DFT results

When HfZn [Pm-3m, cubic] is calculated with PBEsol, the volume is 17.3 Å³/atom.
When Al3VO6 [P1] is calculated with r²SCAN+U, the volume is 8.9 Å³/atom.
When WSeS [Cm] is calculated with r2SCAN, the volume is 20.5 Å³/atom.
We ran r2SCAN on RbBa₂Sr₂BiCu₂O₈ [P-1, triclinic] and found that its volume is 17.0 Å³/atom.